Calculated properties

## borophosphosilicate glass (Si$_{28}$B$_{6}$P$_{4}$O$_{75}$, B:P:Si = 3:2:14), reaction P-O + HCl → P-Cl + H-O of one molecule with one P-O bond, at one 1.57 Å bond picked for a low transition state, with the attacked P bonded to 4 O, and the leaving O to 1 P and 1 Si at an angle of 151° to the bond
PBE0-D3(BJ) on r2SCAN+rVV10 geometries results
remark: the glass is a bond-switching model
calculated E$_{g}$(Γ) before the molecule arrives: 7.81 eV
calculated reactant-state energy gap of the cell at the Gamma point (molecule alongside): 7.25 eV
calculated cell bandgap at the Γ point after the reaction: 7.83 eV